Calculated properties

Compound & Symmetry & System & Theory & K_0 [GPa] & measured \\
\hline
TaNbO₄ & Cmmm & - & MACE-MPA-0 (machine-learned potential) & 227 & - \\
Y₂Sc₅GaN₈ & P4/mmm & - & r²SCAN & 197 & - \\
Y₂InN₃ & P-3m1 & keeping the Sc₂InN₃ lattice & r²SCAN & 337 & - \\
KLaZr2O6 & Pmm2 & - & MACE-MPA-0+D3(BJ) (machine-learned potential) & 142 & - \\
In2B5AlN8 & P3m1 & - & PET-MAD-S 1.6 (machine-learned potential) & 240 & - \\
zinc(II) oxide (ZnO) & P6₃mc & - & GGA-PBE & 129 & ZnO (zincite, P63mc): bulk modulus = 139.4 GPa (polycrystal, 298 K, adiabatic, 99% dense, ultrasonic interferometry) \\
C₄Si & R-3m & - & PET-OMat-S (machine-learned potential) & 279 & - \\
In₃PAs₂ & I-4m2 & - & LDA & 64 & - \\